DFT results

reaction Ru(C2H5)Cp(CO)2* + O* → Ru(CH3CH)Cp(CO)2* + OH* on Ru(0001) precovered with 7.5 O per nm², 1.59 nm² cell; harmonic transition-state theory on rev-vdW-DF2 (remark: this method missed its lab check on clean surfaces' barriers; an adsorbed state may be short-lived; may be too fast, as any rise to the separated fragments isn't counted); log10 of the forward rate constant in s⁻¹ (200 °C, per site at unit coverages) 2.4; log10 of the forward rate constant in s⁻¹ (300 °C, per site at unit coverages) 4.2; log10 of the forward rate constant in s⁻¹ (400 °C, per site at unit coverages) 5.5
the reaction BF* + H* → HF* + B* on Mo(110); harmonic transition-state theory on rev-vdW-DF2 (remark: this method missed its lab check on barriers; only an estimate, as no saddle converged); log10 of the forward rate constant in s⁻¹ (200 °C, per site at unit coverages) -14.0; log10 of the forward rate constant in s⁻¹ (300 °C, per site at unit coverages) -9.2; log10 of the forward rate constant in s⁻¹ (400 °C, per site at unit coverages) -5.8; log10 of the backward rate constant in s⁻¹ (300 °C, per site at unit coverages) 8.1
fragmentation of surface-bound Al(CH₃)₃ into surface-bound Al(CH₃)₂ and CH₃ on the (111) face of rhodium initially covered by 7.0 CH₃/nm², 1.01 nm² cell; harmonic transition-state theory on r²SCAN+rVV10//rev-vdW-DF2 (remark: the same calculation in rev-vdW-DF2 missed its lab check on clean surfaces' barriers; the saddle has no imaginary mode on a rigid slab; the saddle is mainly another motion than the bond's breaking; the slab's lower magnetic state isn't used; may be too fast, as any rise to the separated fragments isn't counted); log10 of the forward rate constant in s⁻¹ (200 °C) 4.7; log10 of the forward rate constant in s⁻¹ (300 °C) 5.6; log10 of the forward rate constant in s⁻¹ (400 °C) 6.1; log10 of the reaction probability per collision from the gas (300 °C, if the layer doesn't block it) -7.5